Calculated properties

formula & method & remark & result \\
\hline
adsorbed Ag monomer on Mo(110) stretched biaxially by 3% & r2SCAN+rVV10 & - & minimum adatom–Mo distance at the TS of the lowest-barrier hop 2.70 angstrom; Δz from the clean surface's topmost atom, at the saddle point of the hop with the lowest activation energy 2.24 angstrom; Bader charge at the saddle point of the lowest-barrier hop -0.25 e; magnitude of the Hirshfeld atomic spin population N↑ − N↓ of the adatom at the easiest hop's saddle point 0.00 μ_B \\
single W adatom on a coherently strained Mo bilayer on a substrate of Ta(110) & r2SCAN+rVV10 & the added element's arrangement is assumed & minimum adatom–Mo distance in the ground-state adsorption geometry 2.42 angstrom; vertical adatom height in the most favourable adsorption site, referenced to the clean surface's outermost atom 1.34 angstrom; Bader charge at the most stable site -0.34 e; absolute value of the Hirshfeld-projected spin moment on the adatom, most stable site 0.00 μ_B \\